formula  symmetry  case  functional  remark  specific surface energy [J m-2]
intermetallic WPt(0 0 1)  Pmma, orthorhombic  5.0 Å film  DFT-PBE  -  2.07
ε-manganese(0001)  -  12.0 Å film  DFT-PBE  doubtful  2.66
cobalt zirconium silicide (Co$_{2}$ZrSi$_{2}$)  I4/mmm, tetragonal  (1 0 0) slab, 7.4 Å film  vdW-DF2  doubtful: it includes the strain energy of another functional's geometry  2.16
Ga2AlAs3  Imm2  (100) surface, 4.1 Å film  DFT-PBE  -  0.49
platinum nickel silicide (PtNiSi$_{2}$)  Pmn2$_{1}$, orthorhombic  (1 0 0) slab, 3.5 Å film  DFT-PBE  doubtful: it includes the strain energy of another functional's geometry  1.71
calcium cobalt germanide (CaCo$_{2}$Ge$_{2}$)  I4/mmm, tetragonal  (1 0 1) slab, 7.4 Å film  optB86b-vdW  doubtful: it includes the strain energy of another functional's geometry  1.68
TaNbO5  P21/m  (010) surface, 7.7 Å film  DFT-PBE  doubtful: it includes the strain energy of another functional's geometry  0.57
Cu3Au-type La$_{3}$In(1 1 1)  -  14.7 Å film  DFT-r2SCAN  -  0.79
YGa3  P63/mmc  (0001) surface, 4.5 Å film  DFT-PBE  doubtful: it includes the strain energy of another functional's geometry  0.83
tungsten titanium oxide (WTiO$_{4}$)  Cmmm, orthorhombic  (0 1 0) slab, 10.3 Å film  PET-OMAD-S (machine-learned potential)  -  1.00
TiNiGeSi  Pmn21  (100) surface, 5.7 Å film  DFT-PBEsol  -  1.45
Cd$_{2}$ZnSTe$_{2}$(0 1 0)  Cm, monoclinic  6.6 Å film  DFT (LDA)  doubtful: it includes the strain energy of another functional's geometry  0.41
NaTl-type LiZn(1 1 1)  -  7.1 Å film  DFT-PBE  -  0.71
fcc iridium(0 0 1)  -  11.5 Å film  optB86b-vdW  doubtful: it includes the strain energy of another functional's geometry  3.25
Cu3Au-type Ni$_{3}$In(1 1 1)  -  8.6 Å film  PET-OMat-S (machine-learned potential)  -  1.28
BaSeS(0 1 0)  Cc, monoclinic  4.9 Å film  PET-OMat-S (machine-learned potential)  -  0.34
titanium molybdenum nitride (TiMoN)  I4$_{1}$md, tetragonal  (1 1 0) slab, 7.4 Å film  vdW-DF-C09  doubtful: it includes the strain energy of another functional's geometry  3.36
intermetallic CoPt(0 0 1)  C2/m, monoclinic  4.4 Å film  DFT-PBEsol  -  2.34
NbSiC$_{2}$(11$\bar{2}$0)  P3m1, trigonal  4.8 Å film  PET-OMat-S (machine-learned potential)  -  1.83
HfTiN2  P-6m2  (11-20) surface, 6.1 Å film  DFT-PBEsol  doubtful: it includes the strain energy of another functional's geometry  2.94
fcc ruthenium(1 1 1)  -  19.8 Å film  DFT-PBE  -  2.32
intermetallic PtPb$_{4}$(1 0 0)  P4/nbm, tetragonal  6.7 Å film  EAM (force field)  -  0.05
TiMoGe2Si2  C2  (100) surface, 4.2 Å film  DFT-PBEsol  -  1.54
LiBC (lithium borocarbide)  P6$_{3}$/mmc, hexagonal  (11$\bar{2}$0) slab, 5.5 Å film  DFT-PBE  -  2.70